First-principles data

1. ordered Mg0.8Zn0.2O (C2/m): G0W0 with the Bethe-Salpeter equation (from r2SCAN) (remark: estimated for the indirect exciton, with the direct one at 6.38 eV) theoretical optical energy gap from BSE on top of G0W0 5.84 eV
2. CuGa3As2Te2 (P-4m2): r2SCAN+rVV10 bulk modulus 66 GPa
3. Mn2Ir4GaGe (R-3m): DFT-r2SCAN crystallographic density Dx 15.24 g/cc, energy relative to competing phases 23 meV per atom, E_coh 5.64 eV atom⁻¹, DOS at the Fermi level 0.20 per eV per atom
4. ZnNi4O5 (C2/m): DFT-r2SCAN bulk modulus 212 GPa
5. antifluorite Na2Te: diffusion Monte Carlo on cohesion (with LDA's fixed nodes, against r2SCAN+rVV10) diffusion Monte Carlo correction to the cohesive energy 0.00 eV atom⁻¹
6. LaCo2Ga (Pmma): DFT-PBEsol atomic volume 16.9 Å3/atom
7. NaCl-type BaO: diffusion Monte Carlo on cohesion (with LDA's fixed nodes, against r2SCAN+rVV10) diffusion Monte Carlo correction to the cohesive energy -0.29 eV atom⁻¹
8. (100) double perovskite LiLa2MoO6 surface: DFT-r2SCAN surface energy 0.92 J m-2
9. CdZn4Se5 (I-4m2): r2SCAN+rVV10 bulk modulus 65 GPa
10. Fe2Co3Al (P-3m1): DFT-r2SCAN net magnetization 1.67 μB/atom
11. Na3TlF6 (P21/c): DFT-HSE06 theoretical bandgap energy 5.56 eV
12. LaAuTe2 (P3m1), no spin: DFT-r2SCAN crystallographic density Dx 7.40 g/cc, E_coh 4.09 eV atom⁻¹